First-principles data

SiO2 (amorphous, dried, strained and exposed Si, free OH: 1.4/nm²), surface O atom (bonded to Si, and to Al of the adsorbate; 0.5 Å below the adsorbate-free surface's top heavy atom) beside the adsorbed product of the step O-H* + AlMe3 → O-AlMe2* + CH4, coverage 0.69 per nm² by HSE06 ΔSCF on r²SCAN+rVV10 geometries (remark: its lab check passed, but had no case like this; one small patch, and a learned potential made the glass; the surface is metastable, as it has a lower form; the product may have lower forms) -> O 1s binding energy (referenced to the vacuum level of the adsorbate-free surface, calibrated to one measured line) 536.58 eV, O 1s core-level shift with respect to the substrate line -1.58 eV
monoclinic HfO2 in P2_1/c, pair made of O-site C and Hf-site Nb, charge -2, spin 1/2, on the O site with 4 Hf at a mean 2.20 Å, about C1 symmetry, nucleus: Hf with 7 O at 2.05 to 2.27 Å, 3.43 Å from the atom with the most spin by HSE06 hybrid DFT (remark: hardly checked against measurements for such a metal; the isotropic part lacks core polarization) -> ¹⁷⁷Hf HFC principal value A_ii (lowest in magnitude) 9.46 MHz, hafnium-177 hyperfine interaction tensor eigenvalue with the middle absolute value 10.0 MHz, principal component of A(¹⁷⁷Hf) with the largest absolute value 10.2 MHz